We ran r²SCAN on H_i in the interfacial region of Al₂O₃ on Si(001) (0.0 Å into the amorphous Al2O3 from interface 2, the lower (001) face of Si against Al2O3, bonded to 1 Si at charge +1, bonded to 1 Si at charge -1) (remark: one site in one model; its rebonding leaves an atom further out short of a bond; the same calculation in HSE06 missed its lab check) and found that its effective electron correlation energy, U_eff, of the defect in charge state 0 is -1.47 eV.
We ran r2SCAN + T-matrix and Boltzmann transport on Co on C's site in 3C-SiC [F-43m] (charge +2, 1 unpaired electron, Co relaxed off the site, like an interstitial beside a vacancy, no free-carrier scattering, 1e20 defects/cm³, 300 K, relaxation-time approximation) (remark: this method missed its lab check on dopants that give free carriers; the defect's scattering is probably a little low; leaves out scattering by the defect's spin or reorientation; may not be converged in the phonon mesh; rough, as a distortion around the defect is nearly unstable) and found that its vibrational frequency below which modes carry 50% of the phonon heat flux is 1.9 THz and its phonon mean-free-path threshold below which 50% of heat conduction occurs is 900 nm.
We ran r²SCAN on an Mg atom inserted into amorphous Ni₅₀Zr₅₀ (geometry-optimized from the largest cavities, site average) (remark: not checked against measurements; a learned potential made the glass) and found that its solution energy relative to bulk Mg is 0.59 eV and its E_sol at the TS of the minimum-barrier hop (vs. bulk Mg) is 1.77 eV.
When a Ga atom (bonded to 5 O; 3.51 Å from the defect) at interstitial H (charge -1; as a hydroxyl; nearest metals Ga at 2.3 Å, Ga at 2.6 Å, In at 2.7 Å, Ga at 2.8 Å and Ga at 3.1 Å) in amorphous InGaO_x (In/Ga = 1/5) is calculated with LAK on r2SCAN geometries (remark: such values missed their lab check; a learned potential made the glass; metals trap two of the electrons, and in HSE06 such forms are almost never as stable as charge +1), the ⁷¹Ga quadrupole coupling constant (C_Q) is -10.8 MHz.
We ran HSE on the N_O–Cl_O center in monoclinic zirconium dioxide (charge -1, spin 1/2, on the O site with 4 Zr at a mean 2.21 Å and the O site with 3 Zr at a mean 2.09 Å, about C1 symmetry, nucleus: Zr with 7 O at 2.04 to 2.31 Å, 3.27 Å from the atom with the most spin) and found that its ∫(ρ↑ − ρ↓) dV over the atom's Voronoi cell is 0.020 electrons, its N_s↑ − N_s↓ in the atom's PAW sphere is 0.001 electrons and its d-orbital spin population in the atom's PAW sphere is 0.014 electrons.
When the Tiᵢ defect in tungsten carbide (WC) [P-6m2] is calculated with r²SCAN, the net Bader charge of titanium is 0.86 e, the local magnetic moment on Ti is 0 μ_B, the relaxation volume ΔV_rel is 15.9 Å3, the closest Ti-C contact is 2.08 Å and the closest Ti-W contact is 2.28 Å.
We ran GGA-PBEsol on cobalt aluminide (CoAl) [Pm-3m] ([100] tensile test at a constant confining pressure of 4 GPa, other stresses relaxed, stress and strain measured from the hydrostatically compressed state) (remark: not checked against measurements; in r2SCAN an instability sets in before the peak) and found that its ideal strength in tension (first peak of the true stress vs. strain curve) is 50.3 GPa and its critical engineering strain ε_c at peak tensile stress is 62.5 %.
We ran TASK on interstitial H near the interface of SiO2 on Si(111) (2.0 Å into the amorphous SiO2 from interface 1, bonded to 1 O at charge +1, bonded to 1 Si at charge -1) (remark: one site in one model; shallow levels aren't counted; its rebonding leaves an atom further out short of a bond; the defect moves or rebonds away from this site) and found that its stable charge state throughout the Si band gap is 0.00 e.